Simulation summary

Compound; Method; Shortest bond from adsorbate C to surface Cu [Å]; Longest C-N bond length within the adsorbate [Å]
CH₃N(C)CH₃ adsorbate on Cu(111); rev-vdW-DF2; 1.92; 1.46